{"formula": "bare Cu(111) versus bare amorphous Al2O3", "case": "initial uptake of HfCl4 after the inhibitor (dimethylamino)trimethylsilane (100 Pa; a layer with a one-molecule gap in each cell wherever it stays, which leaves bare Al2O3 with none), p_precursor = 10 Pa", "xc": "transition-state theory on r²SCAN+rVV10 (no better than guessing on published processes)", "remark": "this method missed its lab check on sticking probabilities; first steps on ideal surfaces, not a film's selectivity; one patch of a glass that a learned potential made; the limits are for a further step that takes 1 s or no time; this approach missed its lab check on selectivity; uptake on bare Al2O3 may be too high", "lower limit of log10 of the uptake rate on Cu(111) over that on bare Al2O3 (150 °C)": -3.0, "lower limit of log10 of the uptake rate on Cu(111) over that on bare Al2O3 (250 °C)": -5.5, "lower limit of log10 of the uptake rate on Cu(111) over that on bare Al2O3 (350 °C)": -7.2, "upper limit of log10 of the uptake rate on Cu(111) over that on bare Al2O3 (150 °C)": 0.0, "upper limit of log10 of the uptake rate on Cu(111) over that on bare Al2O3 (250 °C)": 0.0, "upper limit of log10 of the uptake rate on Cu(111) over that on bare Al2O3 (350 °C)": 0.0}